Task: estimate the r2SCAN+SOC result for monoclinic Sr3Mg2Zn7 (100) (C2/m) (slab thickness = 14.0 Å).
Answer: density of electronic states g(E) within roughly 0.2 eV on either side of the Fermi level 0.552 states/eV per atom

Q: What does DFT-r2SCAN give for NiAu2CuSn2 (Immm)?
A: The density of electronic states g(E) within roughly 0.2 eV on either side of the Fermi level is 0.409 states/eV per atom.